Calculated properties

methylated amorphous SiO2 (a model of SiOCH), with 2.8 Si-CH3 and 1.4 OH per nm², reaction O-H* + Ru(cymene)(chd) → O-Ru(chd)(cymene·H)* (Ru(cymene)(chd) = (1,3-cyclohexadiene)(p-cymene)ruthenium) at a full inhibitor layer of (dimethylamino)trimethylsilane (bound by SiMe3(NMe2) + H* → SiC3H9* + C2H7N; 0.7 per nm²), 1.45 nm² cell
functional: r²SCAN+rVV10
remark: an unconfirmed saddle; one patch of a glass that a learned potential made; the slab may have a lower form
Bader charge of the reacting O atom at the transition state: -1.44 e
Bader charge of the reacting H atom at the transition state: 0.40 e
Bader charge of the reacting Ru atom at the transition state: 0.79 e
Bader charge of the reacting C atom at the transition state: -0.15 e